Simulation summary

We ran DFT (PBEsol) on Ba2In5B4N4 (P-6m2) and found that its net moment is 0.0 μB per atom.